Calculated properties

Compound, System, Theory, Remark, "Vacancy binding energy, Eb, with a neighbouring Ti vacancy (positive if attractive) [eV]"
Ti-site Mg in amorphous TiB₂, mean over sites, r²SCAN, not checked against measurements; a learned potential made the glass; sites were chosen for an easy hop of the host's atom, 0.14